| crystal | space group | case | functional | remark | result |
|---|---|---|---|---|---|
| wurtzite AlN | P6_3mc | complex of Ca incorporated on the Al sublattice and Hf incorporated on the Al sublattice, charge 0, atom: Ca with 4 N at 2.19 to 2.23 Å, part of the defect | HSE06 ΔSCF on r2SCAN geometries | such values missed their lab check, which had only other elements | Ca 2p core-level binding energy shift relative to substitutional Ca on the Al site in charge state -1 0.64 eV |
| cubic Y2O3 | Ia-3 | Ca on Y's site next to interstitial H, charge 0, on the Y site with 6 O at 2.28 Å, atom: Ca with 6 O at 2.28 to 2.45 Å, part of the defect | r2SCAN ΔSCF | such values missed their lab check, which had only other elements | Ca 2p core-level binding energy shift relative to substitutional Ca on the Y site in charge state -1 0.36 eV; initial-state component of the Ca 2p XPS chemical shift, referenced to calcium substituting for yttrium in the -1 charge state 0.37 eV; core-hole screening contribution to the Ca 2p binding-energy shift with respect to substitutional Ca_Y with charge -1 -0.01 eV |